Simulation summary

At the r2SCAN+SOC level, SnHfScN in P-3m1, No. 164 shows an enthalpy of formation of -1.3 eV atom⁻¹. At the Hartree-Fock level, ordered ZnSe0.4Te0.6 in R3m, No. 160 shows a volume per atom of 29 Å3/atom. At the r2SCAN level, Pd2ScCd2 in C2/m, No. 12 shows a volume per atom of 18 Å3/atom. At the r2SCAN+rVV10 level, FeRb2Br4 in I4/mmm, No. 139 (remark: not the ground state) shows a net magnetization of 0.6 μB/atom. At the SG4 level, Hg2Zn2SeTe3 in P3m1, No. 156 (-2.4% isotropic strain within the (10-10) plane) shows a volume per atom of 29 Å3/atom. At the LDA level, PbAg2SrS4 in I-42m, No. 121 (remark: without LO-TO splitting) shows a maximum zone-center phonon frequency (no LO-TO splitting) of 339 cm⁻¹. At the AM05 level, GaAg3Ba in I4mm, No. 107 shows a volume per atom of 23 Å3/atom. At the r2SCAN level, ilmenite-type TiSnO3 shows a volume per atom of 16 Å3/atom. According to PBEsol, Hf2SiAs3 in P-4m2, No. 115 has an enthalpy of formation of -0.8 eV atom⁻¹. According to PBEsol, YZr2Ni2 in I4/mmm has a bulk modulus of 108 GPa. According to PBEsol+DMFT, Ti2HfS5Se in P3m1, No. 156 has a highest long-lived on-site d-electron moment in the paramagnetic (PM) phase of 0.000 Bohr magnetons, a largest unscreened (instantaneous) d-shell local moment of 1.454 Bohr magnetons and a ratio of the quasiparticle effective mass to the band mass of 1.036. At the HSE06 level, Bi2CsF7 in Cmmm, No. 65 shows a theoretical Eg of 4.9 eV.